DFT results

When the (111) facet of Ca₂Rh (Fm-3m) (slab thickness = 11.8 Å) is calculated with PBEsol, the vacuum work function is 2.66 eV. When the (100) facet of Bi₂CuO₄ (I4/mmm) (slab thickness = 5.9 Å) is calculated with HISS (remark: doubtful: it includes the strain energy of another functional's geometry), the surface energy γ is 0.79 J/m². When the (100) facet of Cu₅Ge (Cmmm) (slab thickness = 3.6 Å) is calculated with HSE06 (remark: doubtful), the average DOS within approximately ±0.2 eV of the Fermi level is 0.253 states/eV per atom. We ran r2SCAN on the (10-10) facet of Bi₄Pt₃Te₂ (P31m) (slab thickness = 12.2 Å) and found that its surface energy γ is 0.63 J/m².